| Formula | Space group | System | Theory | Result |
|---|---|---|---|---|
| orthorhombic YVFe11 | #44 | (130)-oriented surface | r2SCAN | surface energy 2.3 J/m2 |
| orthorhombic Nd2Co3Al9 | #63 | - | PBEsol | bulk modulus 114 GPa |
| Y5In2O2 | Imma | - | r2SCAN | bulk modulus 74 GPa |
| tetragonal BaTe3 | #113 | - | r2SCAN | shear modulus 17 GPa; Young's modulus 42 GPa |
| tetragonal La2GeS | #141 | (100)-oriented surface | r2SCAN | work function 3.2 eV |
| hexagonal Sr3GaN3 | #176 | temperature: 300 | r2SCAN | lattice thermal conductivity along c at 300 K by the Boltzmann equation in r2SCAN 6.81 W/(m K) |
| tetragonal SrTe3O8 | #84 | - | evGW0 from r2SCAN | least direct gap by evGW0 4.64 eV |
| LN-type ZnSnO3 | - | - | r2SCAN | density 6.84 g/cm³; energy above competing phases 32 meV/atom; cohesive energy 4.36 eV/atom |
| rhombohedral Sr3GeN3 | #148 | - | r2SCAN | lattice thermal conductivity along a at 300 K by the Boltzmann equation in r2SCAN 4.94 W/(m K); lattice thermal conductivity along b at 300 K by the Boltzmann equation in r2SCAN 4.94 W/(m K); lattice thermal conductivity along c at 300 K by the Boltzmann equation in r2SCAN 4.39 W/(m K); free path beyond which half of the heat is carried at 300 K by the Boltzmann equation in r2SCAN 57.1 nm; mean lattice thermal conductivity with one isotope of each element at 300 K by the Boltzmann equation in r2SCAN 4.78 W/(m K); share of the heat-carrying phonons' scattering that is by four-phonon collisions at 300 K by the Boltzmann equation in r2SCAN 4.3 % |
| triclinic Na4TiO4 | #2 | - | Meep, on r2SCAN with the gap of HSE06 | efficiency of a flat lens's zone at 633 nm 12.6 % |
| Li4Ni3Ti5O16 | Cm | - | r2SCAN+U | largest longitudinal piezoelectric strain coefficient 9.7 pC/N; largest longitudinal piezoelectric stress coefficient 1.95 C/m²; largest transverse coefficient e31,f of a clamped film 0.88 C/m²; hydrostatic piezoelectric coefficient 6.3 pC/N; largest piezoelectric shear coefficient 15.2 pC/N |
| tetragonal Ca5Ni2As | #140 | - | r2SCAN, harmonic | lowest optical phonon at Γ (negative if imaginary) by r2SCAN 60 cm⁻¹; highest phonon at Γ without the LO shift by r2SCAN 254 cm⁻¹; lowest phonon among the waves that double the cell (negative if imaginary) by r2SCAN -19 cm⁻¹; most imaginary phonon (negative, or 0 if there is none) by r2SCAN -19 cm⁻¹; top of the phonon spectrum by r2SCAN 254 cm⁻¹ |